Computed values

Crystal	Space group	Method	Result
CsFe₂Se₃	Cmcm, no. 63	DFT-r2SCAN	density ρ 4.59 g cm⁻³; energy above the convex hull of competing phases -41 meV per atom; cohesive energy E_c 3.77 eV atom⁻¹
K₂LiLaP₂	P4̄m2, no. 115	DFT-r2SCAN	density ρ 2.70 g cm⁻³; energy above the convex hull of competing phases 35 meV per atom; cohesive energy E_c 3.24 eV atom⁻¹
NiRhZn₂	Fm3̄m, no. 225	DFT-r2SCAN	density ρ 9.72 g cm⁻³; energy above the convex hull of competing phases -25 meV per atom; cohesive energy E_c 3.63 eV atom⁻¹; DOS(E_F) 0.37 per eV per atom
Rb₃LuBr₆	R3̄c, no. 167	r2SCAN+rVV10	density ρ 4.06 g cm⁻³; energy above the convex hull of competing phases 12 meV per atom; cohesive energy E_c 3.66 eV atom⁻¹